Mn2B (space group I4/mcm), -1.5% biaxial strain in the (001) plane
functional: r2SCAN meta-GGA
strain component in the direction normal to (001): 1.385 %